First-principles data

formula	symmetry	case	functional	remark	magnetic moment per atom [Bohr magnetons per atom]
Ca2Cu2Cr2TeS5	Pm	-	PBEsol+SOC	-	0.5
tetragonal VO2 (vanadium dioxide)	I41/a	in the NbO2 lattice	HLE17	-	0.3
tetragonal MgMnCu2N	P4/mmm	-	TM	-	0.0
cubic CoPd7	Fm-3m	-	PBEsol	doubtful	0.5